Computed values

DFT (r2SCAN) gives ordered Pt3Ge0.5Si0.5 (space group I-42m) a volumetric mass density of 17.57 g/cm3, an energy relative to competing phases of 63 meV per atom, a cohesive energy of the solid of 5.73 eV/atom and a DOS at the Fermi level of 0.19 per eV per atom.
rev-vdW-DF2 predicts that Ga8AsBr8Cl7 (space group C2) has a volumetric mass density of 3.54 g/cm3 and an energy relative to competing phases of 101 meV per atom.